{"compound": "LiMg₃PtAg₃", "space_group": "#166", "system": "spin-orbit: if heavy", "method": "the Boltzmann equation for a metal (on r²SCAN's electron-phonon coupling, with PBEsol's spin-orbit correction)", "ρ_ph(300 K) from r2SCAN with any SOC correction [micro-ohm cm]": 10.86, "lowest principal value of ρ_e-ph at 300 K from r2SCAN with any correction for spin-orbit interaction [micro-ohm cm]": 10.50, "resistivity anisotropy ρ_max/ρ_min (r2SCAN, with any spin-orbit correction)": 1.11, "electron λ_mfp (300 K, r2SCAN, any SOC correction applied) [nm]": 10.7, "Drude transport lifetime τ_tr at T = 300 K [fs]": 9.9, "line resistivity at 8 nm linewidth and 300 K (square cross-section, r2SCAN with any spin-orbit coupling correction) [micro-ohm cm]": 23.4}